Q: What does r²SCAN give for a V_O-H_i pair in C-type scandia (charge -1, C1 symmetry, local vibrational mode: the 3rd highest of 3)?
A: The harmonic wavenumber is 762 cm-1 and the harmonic wavenumber (80-site cell, one k-point) is 743 cm-1.

Q: What does RPBE + transition-state theory with a kT/h prefactor give for a regular Al-O bond near the interface of amorphous Al2O3 on SnO(001) (0.4 Å into the amorphous Al2O3 from interface 1, total charge 0, reaction: Al-O + HF → Al-F + H-O) (remark: one path at one site in one model; the bonds that change differ from those named; an end point may not be fully relaxed; may include a change elsewhere in the stack; more than one step, with one saddle converged; HSE06 and r2SCAN have different tops; not checked against measurements)?
A: The log10 of the zero-point-corrected reverse rate per second (at 125 °C) is 2.3 and the log10 of the zero-point-corrected reverse rate per second (at 400 °C) is 6.9.

Task: estimate the rev-vdW-DF2 result for AlCl/NiAl(100) (Al-terminated).
Answer: shortest bond from adsorbate Al to surface Al 2.67 Å and Al-Cl bond length within the adsorbate 2.13 Å

Task: estimate the LC-ωPBE-D3(BJ)/SMD//B3LYP-D4 result for the aqueous oxidation of the Ge-Ge bond of GeH(GeH3)2-GeH3 (a cluster model of germanium) by peracetic acid (3 further explicit waters, etchant at 1 mol/L, one-step oxidation) (remark: this method missed its lab check; the change with temperature is unreliable; B3LYP-D4 and ωB97M-V disagree, so the saddle may be misplaced; ωB97M-V's barriers for Ge and SiGe are far above those from measured etch rates).
Answer: log10 of the Eyring rate per bond in s⁻¹ (80 °C, 1 mol/L of etchant) -14.2

Task: estimate the rev-vdW-DF2 result for Ni(tmeda)Cl2 adsorbed on Al-terminated Ni2Al3(10-11) (tmeda: tetramethylethylenediamine) (remark: this method missed its lab check).
Answer: adsorption energy (negative if bound) -4.91 eV and formation energy (against Ni(s), CH4(g), NH3(g), HCl(g) and H2(g)) 0.19 eV

Task: estimate the ωB97X-D3(BJ) result for the gas-phase ligand-exchange reaction TaHBr4 + SiH4 → TaH2Br3 + SiH3Br.
Answer: activation entropy at 298 K and 1 bar (from separated reactants, singlet path) -148.5 J/(mol K) and zero-point contribution to the activation enthalpy (from separated reactants, singlet path) 7.1 kJ/mol

Q: What does a mean-field microkinetic model on r2SCAN+rVV10//rev-vdW-DF2 (worse than guessing on published processes) give for the Ni(CH2CHCH2)2/N2H4 thermal ALD process for Ni on Ni(111) (doses: 10 Pa for 2 s then 100 Pa for 10 s, with 5 s purges) (remark: this model missed its lab check; the model has no sink for the precursor's carbon, so any that stays limits growth; no sign that the precursor is stable; saturation is unsure, as dense layers rebuild the surface)?
A: The highest temperature of the ALD window (scanned from 50 to 400 °C) is 325 °C.

Q: What does rev-vdW-DF2//r2SCAN+rVV10 give for SiMe3Cl adsorbed on bare amorphous HfO2 (coverage 0.84 per nm², reacted: split into SiC3H9 (on O) and Cl (on Hf), 1 Si-Cl bond opened) (remark: not checked against measurements; one small patch, and a learned potential made the glass; other products may be lower)?
A: The reactive adsorption energy from the gas (negative if exothermic) is -2.58 eV.